DFT results

a free-standing (100) film of 3 cation layers cut from rutile (P42/mnm) SnO2, bare
functional: r2SCAN+rVV10
remark: not checked against measurements
tensile (+) or compressive (−) surface stress along the cell's 3.20 Å axis: 4.78 N/m
surface stress perpendicular to the 3.20 Å cell edge (tensile positive): -0.32 N/m
magnitude of the surface shear stress along the 3.20 Å cell edge: 0.00 N/m